Computed values

G0W0@ωB97X-D3(BJ)//ωB97X-D3(BJ) run on gaseous ZnPh2, name: diphenylzinc (remark: not checked against measurements) finished: binding energy of occupied level 2 (counted from the highest, with levels of like energy grouped) = 9.4 eV, binding energy of occupied level 3 (counted from the highest, with levels of like energy grouped) = 10.9 eV, binding energy of occupied level 4 (counted from the highest, with levels of like energy grouped) = 12.0 eV, binding energy of occupied level 5 (counted from the highest, with levels of like energy grouped) = 12.3 eV, binding energy of occupied level 6 (counted from the highest, with levels of like energy grouped) = 13.3 eV, binding energy of occupied level 7 (counted from the highest, with levels of like energy grouped) = 13.5 eV
G0W0@ωB97X-D3(BJ)//ωB97X-D3(BJ) run on gaseous ZnMe(hmds), name: (bis(trimethylsilyl)amido)(methyl)zinc (remark: not checked against measurements) finished: binding energy of occupied level 2 (counted from the highest, with levels of like energy grouped) = 9.8 eV, binding energy of occupied level 3 (counted from the highest, with levels of like energy grouped) = 10.7 eV, binding energy of occupied level 4 (counted from the highest, with levels of like energy grouped) = 11.3 eV, binding energy of occupied level 5 (counted from the highest, with levels of like energy grouped) = 11.6 eV, binding energy of occupied level 6 (counted from the highest, with levels of like energy grouped) = 12.1 eV, binding energy of occupied level 7 (counted from the highest, with levels of like energy grouped) = 13.4 eV
G0W0@ωB97X-D3(BJ)//ωB97X-D3(BJ) run on gaseous InH3(NMe3), name: trihydrido(trimethylamine)indium (remark: not checked against measurements) finished: binding energy of occupied level 2 (counted from the highest, with levels of like energy grouped) = 10.3 eV, binding energy of occupied level 3 (counted from the highest, with levels of like energy grouped) = 13.5 eV, binding energy of occupied level 4 (counted from the highest, with levels of like energy grouped) = 13.8 eV, binding energy of occupied level 5 (counted from the highest, with levels of like energy grouped) = 14.1 eV, binding energy of occupied level 6 (counted from the highest, with levels of like energy grouped) = 15.0 eV, binding energy of occupied level 7 (counted from the highest, with levels of like energy grouped) = 16.9 eV
G0W0@ωB97X-D3(BJ)//ωB97X-D3(BJ) run on gaseous Al(OMe)3, name: trimethoxoaluminium (remark: not checked against measurements) finished: binding energy of occupied level 2 (counted from the highest, with levels of like energy grouped) = 11.3 eV, binding energy of occupied level 3 (counted from the highest, with levels of like energy grouped) = 11.4 eV, binding energy of occupied level 4 (counted from the highest, with levels of like energy grouped) = 15.0 eV, binding energy of occupied level 5 (counted from the highest, with levels of like energy grouped) = 15.2 eV, binding energy of occupied level 6 (counted from the highest, with levels of like energy grouped) = 15.5 eV, binding energy of occupied level 7 (counted from the highest, with levels of like energy grouped) = 16.0 eV
G0W0@ωB97X-D3(BJ)//ωB97X-D3(BJ) run on gaseous In(O)H, name: hydridooxoindium (remark: not checked against measurements) finished: binding energy of occupied level 2 (counted from the highest, with levels of like energy grouped) = 10.7 eV, binding energy of occupied level 3 (counted from the highest, with levels of like energy grouped) = 14.4 eV, binding energy of occupied level 4 (counted from the highest, with levels of like energy grouped) = 23.6 eV, binding energy of occupied level 5 (counted from the highest, with levels of like energy grouped) = 25.6 eV, binding energy of occupied level 6 (counted from the highest, with levels of like energy grouped) = 27.6 eV
G0W0@ωB97X-D3(BJ)//ωB97X-D3(BJ) run on gaseous Al(tBu)Cl2, name: (tert-butyl)dichloroaluminium (remark: not checked against measurements) finished: binding energy of occupied level 2 (counted from the highest, with levels of like energy grouped) = 11.8 eV, binding energy of occupied level 3 (counted from the highest, with levels of like energy grouped) = 12.1 eV, binding energy of occupied level 4 (counted from the highest, with levels of like energy grouped) = 12.2 eV, binding energy of occupied level 5 (counted from the highest, with levels of like energy grouped) = 12.5 eV, binding energy of occupied level 6 (counted from the highest, with levels of like energy grouped) = 13.3 eV, binding energy of occupied level 7 (counted from the highest, with levels of like energy grouped) = 13.5 eV
G0W0@ωB97X-D3(BJ)//ωB97X-D3(BJ) run on gaseous SnCl2I2, name: dichlorodiiodotin (remark: not checked against measurements) finished: binding energy of occupied level 2 (counted from the highest, with levels of like energy grouped) = 10.7 eV, binding energy of occupied level 3 (counted from the highest, with levels of like energy grouped) = 11.4 eV, binding energy of occupied level 4 (counted from the highest, with levels of like energy grouped) = 12.1 eV, binding energy of occupied level 5 (counted from the highest, with levels of like energy grouped) = 12.1 eV, binding energy of occupied level 6 (counted from the highest, with levels of like energy grouped) = 13.2 eV, binding energy of occupied level 7 (counted from the highest, with levels of like energy grouped) = 13.7 eV
G0W0@ωB97X-D3(BJ)//ωB97X-D3(BJ) run on gaseous AlCl2(NEt2), name: dichloro(diethylamido)aluminium (remark: not checked against measurements) finished: binding energy of occupied level 2 (counted from the highest, with levels of like energy grouped) = 11.8 eV, binding energy of occupied level 3 (counted from the highest, with levels of like energy grouped) = 11.8 eV, binding energy of occupied level 4 (counted from the highest, with levels of like energy grouped) = 12.1 eV, binding energy of occupied level 5 (counted from the highest, with levels of like energy grouped) = 12.4 eV, binding energy of occupied level 6 (counted from the highest, with levels of like energy grouped) = 12.6 eV, binding energy of occupied level 7 (counted from the highest, with levels of like energy grouped) = 13.1 eV